crystal	symmetry	system	functional	remark	effective mass of electrons [mₑ]	expt.
tetragonal AgLaF4	P4/mmm, No. 123	-	TASK	-	0.66	-
high-temperature WLa2O6	-	-	TASK	-	1.81	-
monoclinic Al3In3S2Te4	Cm, No. 8	-	r²SCAN+D3(BJ)	-	0.45	-
cubic cesium hydride	Pm-3m, No. 221	-	vdW-DF-C09	doubtful	0.36	-
MgAt2	P-3m1	-	DFT (LDA)	-	0.14	-
monoclinic carbon dioxide	C2/c, No. 15	under an applied pressure of 1.5 GPa	EV93	-	0.72	-
monoclinic GaAl3N3P	Cm, No. 8	-	DFT-r2SCAN	-	0.25	-
C4H6	C2/m	-0.75% biaxial strain in the (001) plane	HSE06+D3(BJ)	-	0.66	-
rhombohedral AlAg2NaCl6	R3, No. 146	under biaxial strain of +1.6% in the (10-10) plane	DFT-PBEsol	-	0.33	-
tetragonal CrCdSi4O10	P4/ncc, No. 130	-	DFT-HSE06	-	0.53	-
C9H3Cl2NO2S	C2/c	at 1.5 GPa	rVV10	-	4.72	-
Sr2YBiO2Te3	Cm	+1.2% biaxial strain in the (001) plane	DFT-r2SCAN	doubtful	0.92	-
GeClF3	Cmc21	at 3 GPa	DFT (LDA)	-	0.51	-
rhombohedral AlSc3Zn2O8	R-3m, No. 166	in the unit cell of Zn2Ga3AlO8	DFT-r2SCAN	-	0.55	-
triclinic C6H22Br4N2Sn	P-1, No. 2	-	DFT-r2SCAN	-	0.97	-
La6O6SeS2	P-31m	-	DFT-r2SCAN	-	0.93	-
triclinic C12H18Cd2Cl4N6Te2	P-1, No. 2	-	rVV10	doubtful	5.26	-
trigonal FeZnRbCsH6	P3m1, No. 156	-	optB88-vdW	doubtful	1.77	-
beta-cristobalite silica	I-42d, No. 122	applied [100]–[001] shear of +4.5%	DFT-r2SCAN	-	0.55	SiO2 (amorphous): electron mass = 0.5 m_e (film, tunnelling effective mass, thermally grown thin oxide, Fowler-Nordheim tunnelling)
trigonal CrRbS2O8	P-3, No. 147	-	DFT-PBEsol	doubtful	6.37	-
cubic TaSn2ScO6	Fm-3m, No. 225	-	SCAN+rVV10	-	0.26	-
tetragonal AlInNa2S4	I-4, No. 82	-	DFT-PBEsol	-	0.30	-
SiGe5N8	Pm	+1.8% shear strain between [001] and [010]	DFT-r2SCAN	-	0.29	-
rhombohedral carbonyl sulfide	R3m, No. 160	under biaxial strain of +2% in the (10-10) plane	r²SCAN+D3(BJ)	-	1.73	-
monoclinic C14H4S12	P21, No. 4	-	rev-vdW-DF2	doubtful	3.17	-
trigonal SnHfZrS6	P3m1, No. 156	-	BEEF-vdW	-	0.64	-
rhombohedral Zn2Be2MgS5	R3m, No. 160	-3% (10-10) biaxial strain, out-of-plane dimension fixed	DFT-PBEsol	-	0.42	-
monoclinic PtTiS4	P2/m, No. 10	-	SOGGA	doubtful	0.47	-
trigonal Zn2In2O5	P-3m1, No. 164	in the unit cell of Sc2Zn2O5	TASK	-	0.27	-
rhombohedral In2YKCl6	R3, No. 146	applied [1-100]–[0001] shear of +1.5%	SCAN	doubtful	0.97	-
trigonal HgMg5S4Se2	P3m1, No. 156	under biaxial strain of -4.5% in the (11-20) plane	DFT-r2SCAN	-	0.25	-
orthorhombic strontium orthoplumbate	Cmce, No. 64	-	PBEsol+D3(BJ)	-	0.53	-